Computed values

crystal	system	functional	remark	oxygen-17 quadrupolar coupling C_Q [MHz]
low-density non-crystalline InGaZnO4 (mass density 5.24 g/cm³)	O atom (bonded to 2 In and 1 Ga at 1.82 to 2.14 Å), defect-free quenched configuration #3	HSE06 on r2SCAN geometries	such values missed their lab check; a learned potential made the glass	5.13